First-principles data

When the etch step (*CH2)(*O)2SiF + HF(g) + H2O(g) → (*CH2)(*O)SiF2 + *OH + H2O(g) (HF breaking the Si-O back bond, with H2O as the proton's relay; CH2 in place of one of the site's O neighbours) on low-cristobalite SiO2(101) carrying 4.9 single silanol (≡Si–OH) sites per nm² (in-plane cell area of 1.63 nm²) is calculated with r²SCAN+rVV10, the lower bound for the imaginary wavenumber at the transition state is 229 cm^-1.